Computed values

r2SCAN meta-GGA predicts that silver at the [1-10] tilt Σ3 (112) symmetric coincidence-site-lattice grain boundary in BCC W (0.74 nm² per solute atom) (remark: this method missed its lab check) has an impurity segregation energy from substitutional solution in bulk tungsten, energetically most favourable site (negative if bound) of -0.55 eV.